First-principles data

| Formula | System | Theory | Remark | Result |
|---|---|---|---|---|
| amorphous InGaZnO4 of low density (5.24 g/cm³) | Zn atom (bonded to 4 O; 3.66 Å from the defect) at an O vacancy holding one H (charge +1; as H on metal; the missing O was bonded to 1 In, 1 Ga and 1 Zn; nearest metals Zn at 1.9 Å, In at 2.2 Å, Zn at 2.7 Å, Ga at 2.9 Å and In at 3.2 Å) | r²SCAN | such values missed their lab check; a learned potential made the glass | C_Q(⁶⁷Zn) -26.2 MHz; asymmetry parameter η of the electric field gradient tensor 0.59 |
| (2×1)-reconstructed Si(100) surface with each dimer atom capped by one F | O atom (in OH; bonded to H, and to Si of the surface; accepting an H bond from O) of reacted H2O2 (split into 2 × OH (on Si)), adsorbed at an areal density of 0.85/nm² | PBEsol ΔSCF on r2SCAN+rVV10 geometries | other products may be lower | O 1s XPS binding energy referred to the vacuum level of the surface before adsorption and calibrated to a single measured peak 539.19 eV |